Simulation summary

r²SCAN+rVV10 predicts that the (310) face of Ag₂STe₂ (C2/m, #12) has a work function of 5.0 eV. r2SCAN meta-GGA gives the (110) surface of Ni5Pt4 (I4/mmm) a work function of 5.3 eV. r2SCAN meta-GGA predicts that the (201) face of Hf₂Si₂Ta (P4/mbm, #127) has a work function of 4.3 eV. r2SCAN meta-GGA predicts that the (101) surface of Hf3BO (Pnma) has a work function of 3.5 eV.